Computed values

Task: estimate the HSEsol result for AgAuC$_2$N$_2$S$_2$ (No. 9) (remark: doubtful: it includes the strain energy of another functional's geometry).
Answer: mixing energy relative to AgCNS and AuCNS in the C2/c structure 2.721 meV atom⁻¹